Computed values

HSE06 gives orthorhombic gold antimonide Au3Sb2(0 1 0) surface (Pbam, No. 55) (12.6 Å thin film) a theoretical bandgap energy of 0.0 eV.
PBEsol+DMFT predicts that a (100) film of Co2N (about 8 Å thick, with Zn for the outermost Co) has a theoretical bandgap energy of 0.0 eV.
HSE06 predicts that the neutral V_O defect in trigonal iridium indium oxide Ir2InO6 (P-31m, No. 162) (simulation box of 27 atoms) has a N(E) within ~0.4 eV of EF of 0.118 states/eV per atom, a spin polarization near the Fermi level of -39.74 %, a total spin magnetic moment of the cell of 3 μB and a largest single-site spin moment (m_max) of 0.540 μB.
r2SCAN gives orthorhombic zirconium niobium iron phosphide ZrNbFe2P2 (Pmn21, No. 31) a theoretical bandgap energy of 0.0 eV.